DFT results

| Crystal | Symmetry | Theory | Remark | Result |
|---|---|---|---|---|
| intermetallic CaPdPtGa2 | I-4m2 | DFT (r2SCAN) | - | calculated E_g^SOC 0.00 eV |
| TaFeCoPt | Pmmm | DFT (r2SCAN) | metallic, and in good metals electrons carry most of the heat | bulk-to-shear modulus ratio 1.83; longitudinal elastic wave velocity (v_l) 5.24 km/s; shear-wave speed c_s 2.94 km/s; Debye sound velocity v_D 3.27 km/s; Debye temperature T_D 410 K; minimum lattice thermal conductivity 1.1 W/m·K |